According to r2SCAN+rVV10, rhombohedral graphite (C) in R-3m (+1.5% biaxial strain in the (0001) plane) has a lowest optical phonon at the zone centre (negative if imaginary) of 876.2 cm⁻¹. At the PET-MAD-S 1.6 (machine-learned potential) level, Al₃NP₂ in P3m1 shows a lowest optical phonon at the zone centre (negative if imaginary) of 100.9 cm⁻¹. At the DFT-PBEsol level, Al₅P₃As₂ in Imm2 shows a lowest optical phonon at the zone centre (negative if imaginary) of 82.65 cm⁻¹. According to DFT-PBEsol, CaH₁₂O₆Br₂ in P321 (+1% uniaxial strain along [0001], other dimensions held) has a lowest optical phonon at the zone centre (negative if imaginary) of 62.69 cm⁻¹, a mean electronic relative permittivity of 2.730, a long-wavelength refractive index (mean over directions) of 1.652 and a birefringence (extraordinary less ordinary index) of -0.053. According to DFT-PBE, anatase TiO₂ in I4₁/amd (-2.25% uniaxial strain along [001]) has a lowest optical phonon at the zone centre (negative if imaginary) of 110.0 cm⁻¹, a mean electronic relative permittivity of 6.734, a long-wavelength refractive index (mean over directions) of 2.595 and a birefringence (extraordinary less ordinary index) of -0.103. When unstrained TiO2 (anatase, I41/amd) is measured, the electronic permittivity is 6.25 (single crystal, from square of refractive index), the refractive index is 2.6 (at 589 nm, natural mineral) and the size of the birefringence is 0.073 (at 589 nm, uniaxial negative). According to DFT-PBE, LaLuSe₃ in P2₁/m has a lowest optical phonon at the zone centre (negative if imaginary) of 38.65 cm⁻¹. At the PET-MAD-S 1.6 (machine-learned potential) level, LaY₄N₅ in R-3m (-1% biaxial strain in the (0001) plane) shows a lowest optical phonon at the zone centre (negative if imaginary) of 72.92 cm⁻¹. At the DFT-PBEsol level, ZrPCl in P-4m2 shows a lowest optical phonon at the zone centre (negative if imaginary) of -50.24 cm⁻¹. According to DFT-PBEsol, In₂AlGaSb₃As in Amm2 has a lowest optical phonon at the zone centre (negative if imaginary) of 31.65 cm⁻¹. At the DFT-PBE level, MgZnO₂ in R3m (-4.5% biaxial strain in the (0001) plane, other dimensions held) shows a lowest optical phonon at the zone centre (negative if imaginary) of 96.88 cm⁻¹, a mean electronic relative permittivity of 3.687 and a long-wavelength refractive index (mean over directions) of 1.920. At the DFT (LDA) level, Ta₂NbN₃ in R32 shows a lowest optical phonon at the zone centre (negative if imaginary) of 224.1 cm⁻¹. At the DFT-PBE level, CsYMoWO₈ in P3m1 shows a lowest optical phonon at the zone centre (negative if imaginary) of 30.81 cm⁻¹.